First-principles data

When C13H16O4 [P21] is calculated with r2SCAN+rVV10 shifted to the HSE06 gap, the n∞ is 1.64, the ε_inf is 2.70, the index of refraction at 589 nm is 1.66, the long-wavelength refractive-index anisotropy is 0.116, the Δn at 589 nm is 0.127 and the Abbe no. is 44.
We ran r2SCAN+rVV10 on recoil-free γ-ray resonance absorption by antimony-121 in CsTl2SbBr6 [R3] and found that its antimony isomer shift referenced to InSb is -9.79 mm/s, its Sb quadrupole coupling constant is 0.18 mm/s, its electric field gradient Vzz at Sb is -0.42 ×10²¹ V/m² and its Sb quadrupolar asymmetry parameter ηQ is 0.00.
We ran r2SCAN on Zr2Ni3P3 [Pnma] and found that its ρλ figure of merit along the worst transport axis is 29.5 ×10⁻¹⁶ Ω m².
When Ba2MgZn7 [P-4m2] is calculated with r2SCAN, the Ba 5d partial density of states at the Fermi level per eV per Ba atom is 1.36 and the Zn 3d partial density of states at the Fermi level per eV per Zn atom is 0.007.